First-principles data

Q: What does r2SCAN give for a Ga atom (neighbours O at 1.85, 1.85, 1.90 and 1.90 Å; nearest metal Zn at 2.87 Å; 2.46 Å from the defect) at interstitial H (charge +1; as a hydroxyl; nearest metals Zn at 2.3 Å, Zn at 2.4 Å, Ga at 2.5 Å, Ga at 2.8 Å and In at 3.2 Å) in amorphous InGaZnO4 (cooled at 270 K/ps) (remark: not checked against measurements; a learned potential made the glass; without the cell's charged background, about 0.2 eV higher per unit of positive charge; with the core hole its sign may differ)?
A: The ΔEB(Ga 1s, initial state) with respect to the pristine-film Ga average is 0.71 eV and the initial-state ΔBE(Ga 1s) vs. the same atom without the defect is 0.67 eV.